beryllium zinc sulfide (BeZn2S3) in Imm2, (010) facet, 11.0 Å film by hybrid DFT (HSE06) -> ionization potential (IP) 6.63 eV
ordered Hf0.6Zr0.4Se2, point defect Sn_{Zr} in a sheet, 1 in 4 by HSEsol -> ionization potential (IP) 6.30 eV
PbSn2S2Se in Cmc21, (110) surface, 17.0 Å film by HISS (remark: doubtful: the cells may differ in a second way, such as a distortion that only some of them made, so their differences needn't come from the stated change) -> ionization potential (IP) 5.09 eV
Ca2PF (010) surface in Pmmn, 4.2 Å film by DFT-LDA -> ionization potential (IP) 2.30 eV
InAl2B2As5 (11-20) surface in R3m, 5.7 Å film by r2SCAN+D3(BJ) -> ionization potential (IP) 4.63 eV
strontium tin sulfide (SrSnS2) in P2_1/m, (100) facet, 12.6 Å film by DFT-LDA -> ionization potential (IP) 4.65 eV
TiS2I2, vanadium-for-titanium substitution in a sheet, 1 in 8 by r2SCAN+D3(BJ) -> ionization potential (IP) 6.05 eV
radium cadmium phosphide (RaCd2P2) in P-3m1, (11-20) facet, 6.6 Å film by r2SCAN+SOC -> ionization potential (IP) 3.84 eV
LiO2Cl in P42/ncm, sheet, 1 layer by HSE06+D3 -> ionization potential (IP) 6.18 eV
ScSeCl, neutral point defect Vac_{Sc} in a sheet, 36-atom cell by DFT-LDA (remark: doubtful) -> ionization potential (IP) 6.81 eV
cesium zinc tin telluride (Cs2ZnSnTe4) in I-42m, (100) facet, 18.0 Å film by DFT (PBEsol) -> ionization potential (IP) 5.06 eV
SrAgBi in Pnma, (010) surface, 9.9 Å film by TASK -> ionization potential (IP) 3.08 eV